DFT results

formula; space group; system; theory; remark; common logarithm of the permeability coefficient in atoms per metre per second at 100 °C; common logarithm of the permeability coefficient in atoms per metre per second at 400 °C; common logarithm of the permeability coefficient in atoms per metre per second at 800 °C
trinickel silicide; Pm-3m; interstitial P (Pᵢ) diffusion, on the way P takes a site of Ni and pushes that atom out, under 1 bar each of PH3 and H2, as if the solution stayed dilute and no compound formed; PBEsol + harmonic transition-state theory on rescaled r2SCAN geometries and vibrations; "not checked against measurements; the small cell strains the interstitial, raising its energy; the small cell strains the saddle, raising its energy; one saddle of the network is mostly a move of host atoms, with an assumed prefactor; one hop wasn't confirmed by a DFT saddle, so a barrier may be higher"; -20.0; -0.9; 8.1
trimolybdenum silicide; Pm-3n; interstitial N (Nᵢ) diffusion, under 1 bar of N2, as if the solution stayed dilute and no compound formed; r2SCAN + harmonic transition-state theory; not checked against measurements; -23.7; -5.0; 3.7
Ta2N; P-31m; P migration by the interstitial mechanism, at rest P takes a site of N and pushes that atom out, in the fastest direction, within the (001) plane, under 1 bar of P2, as if the solution stayed dilute and no compound formed; RPBE + harmonic transition-state theory on rescaled r2SCAN geometries and vibrations; "not checked against measurements; the lowest interstitial has a host atom off its site, which may take a high barrier to reach; in the undisturbed crystal it would dissolve less, bind to vacancies more strongly and perhaps move faster; one saddle of the network is mostly a move of host atoms, with an assumed prefactor; reaching this path from the most stable site may cost more"; -39.7; -14.4; -2.6
cobalt monosilicide; P2₁3; interstitial I (Iᵢ) diffusion, at rest I takes a site of Si and pushes that atom out, under 1 bar of I2, as if the solution stayed dilute and no compound formed; r2SCAN+rVV10 + harmonic transition-state theory on rescaled r2SCAN geometries and vibrations; "not checked against measurements; the small cell strains the interstitial, raising its energy; the small cell strains the saddle, raising its energy; one saddle of the network is mostly a move of host atoms, with an assumed prefactor"; -185.1; -95.5; -53.8
titanium; P6₃/mmc; interstitial P (Pᵢ) diffusion, in the fastest direction, within the (001) plane, under 1 bar each of PH3 and H2, as if the solution stayed dilute and no compound formed; r2SCAN+rVV10 + harmonic transition-state theory on rescaled r2SCAN geometries and vibrations; "not checked against measurements; reaching this path from the most stable site may cost more; beyond the dilute limit, so only a formal value"; 32.0; 28.3; 26.8
Al₃Ni₂; P-3m1; interstitial I (Iᵢ) diffusion, at rest I takes a site of Al and pushes that atom out, in the fastest direction, along [001], under 1 bar each of HI and H2, as if the solution stayed dilute and no compound formed; PBEsol + harmonic transition-state theory on rescaled r2SCAN geometries and vibrations; "not checked against measurements; the lowest interstitial has a host atom off its site, which may take a high barrier to reach; in the undisturbed crystal it would dissolve less, bind to vacancies much more strongly and perhaps move faster; one saddle of the network is mostly a move of host atoms, with an assumed prefactor; reaching this path from the most stable site may cost more"; -51.7; -21.1; -6.9
gold dialuminide; Fm-3m; interstitial He (Heᵢ) diffusion, on the way He takes a site of Al and pushes that atom out, under 1 bar of He, as if the solution stayed dilute and no compound formed; r2SCAN+rVV10 + harmonic transition-state theory on rescaled r2SCAN geometries and vibrations; not checked against measurements; -29.9; -9.1; 0.6
Ti2AlN; P63/mmc; F migration by the interstitial mechanism, in the fastest direction, within the (001) plane, under 1 bar each of HF and H2, as if the solution stayed dilute and no compound formed; RPBE + harmonic transition-state theory on rescaled r2SCAN geometries and vibrations; "not checked against measurements; one saddle of the network is mostly a move of host atoms, with an assumed prefactor"; -4.7; 5.3; 10.1